{"formula": "m-hafnium oxide", "case": "Sn-for-Hf substitution adjacent to a Ca-for-Hf substitution, charge -1, spin 1/2, about C1 symmetry, nucleus: O with 3 Hf at 2.05 to 2.13 Å, 4.93 Å from the atom with the most spin", "xc": "r2SCAN on HSE06 geometries", "remark": "this charge is never the stable one; in a test radical the isotropic part was over 25% off the all-electron value", "isotropic hyperfine parameter a for ¹⁷O [MHz]": -4.25, "anisotropic ¹⁷O hyperfine coupling constant b (A∥ = a + 2b) [MHz]": -3.76}
{"formula": "wurtzite ZnO", "sg": "P63mc", "case": "S on O's site, charge +1, spin 1/2, about C1 symmetry, nucleus: O with 4 Zn at 1.94 to 1.99 Å, 3.28 Å from the atom with the most spin", "xc": "HSE06", "remark": "this charge is never the stable one; not fully relaxed; probably depends on the cell's size; sensitive to the k-mesh", "isotropic hyperfine parameter a for ¹⁷O [MHz]": -3.20, "anisotropic ¹⁷O hyperfine coupling constant b (A∥ = a + 2b) [MHz]": -6.57, "site spin magnetisation (Voronoi-cell integration) [electrons]": 0.036, "atomic s spin population ρ_s (PAW sphere) [electrons]": 0.001, "p-orbital spin population in the atom's PAW sphere [electrons]": 0.034}